Formula  Space group  Case  Method  Density of electronic states g(E) within roughly 0.2 eV on either side of the Fermi level [states/eV per atom]
MoPt<sub>5</sub>  No. 65  (010)-oriented surface, 17.7-Å-thick slab  DFT (PBEsol)  1.242